DFT results

nitrogen oxide trifluoride [Cc, no. 9] by the Bethe-Salpeter equation for an X-ray absorption spectrum (on r2SCAN's bands) -> Bethe–Salpeter F 1s photoabsorption cross section at the lowest-energy peak 4.45 Mb
nitrogen(III) fluoride [I-43m, no. 217] by the Bethe-Salpeter equation for an X-ray absorption spectrum (on r2SCAN's bands) -> Bethe–Salpeter F 1s photoabsorption cross section at the lowest-energy peak 4.77 Mb
nitryl fluoride [Cmcm, no. 63] by the Bethe-Salpeter equation for an X-ray absorption spectrum (on r2SCAN's bands) -> Bethe–Salpeter F 1s photoabsorption cross section at the lowest-energy peak 3.77 Mb
GaSO₃Cl₂F [Cm, no. 8] by the Bethe-Salpeter equation for an X-ray absorption spectrum (on r2SCAN's bands) -> Bethe–Salpeter F 1s photoabsorption cross section at the lowest-energy peak 3.08 Mb